With RPBE + transition-state theory with r2SCAN vibrations, we obtain for Al5Mo (R-3c) (0.2 at.% excess Al) (remark: the same calculation in r2SCAN missed its lab check on diffusion in compounds; a lower path may exist) an E_a(Mo, ⊥ c, 300 °C) for net transport, non-tracer of 3.82 eV, a common logarithm of the basal-plane net-transport diffusivity (not the tracer value) of molybdenum in cm²/s at 100 °C of -54.3, a common logarithm of the basal-plane net-transport diffusivity (not the tracer value) of molybdenum in cm²/s at 300 °C of -36.4 and a common logarithm of the basal-plane net-transport diffusivity (not the tracer value) of molybdenum in cm²/s at 400 °C of -31.4.
With r2SCAN + transition-state theory with r2SCAN vibrations, we obtain for Al₈Mo₃ (C2/m) (0.2 at.% excess Mo, cell with β = 101°) (remark: this method missed its lab check on diffusion in compounds; a lower path may exist) a diffusion activation energy Q of Mo in the c direction at 300 °C (net atomic transport, not tracer) of 2.88 eV, a base-10 logarithm of the net-transport diffusion coefficient of molybdenum along [001], as distinct from its tracer value, in cm²/s at 100 °C of -43.6, a base-10 logarithm of the net-transport diffusion coefficient of molybdenum along [001], as distinct from its tracer value, in cm²/s at 300 °C of -30.0, a base-10 logarithm of the net-transport diffusion coefficient of molybdenum along [001], as distinct from its tracer value, in cm²/s at 400 °C of -26.2, a c-axis diffusion prefactor D_0 for net mass transport of Mo (non-tracer) of 2e-05 cm²/s and a V_a of D_Mo parallel to the c-axis (net-transport diffusivity, not tracer) of 0.80 atomic volumes.